Formula, Case, Theory, Remark, Core-level Zn 2p3/2 binding-energy shift (relative to the substrate's own line) [eV], Initial-state part of the Zn 2p3/2 shift (relative to the substrate's own line) [eV], Final-state (screening) part of the Zn 2p3/2 shift (relative to the substrate's own line) [eV]
adsorbate-free wurtzite-type ZnO(10-10), "surface Zn atom (bonded to 3 O, and to O of the adsorbate; level with the adsorbate-free surface's top heavy atom) beside reacted acetic acid (split into C2H3O2 (on Zn) and H (on O)), at a coverage of 0.75/nm²", r2SCAN ΔSCF on r2SCAN+rVV10 geometries, other products may be lower, 0.58, 0.31, 0.27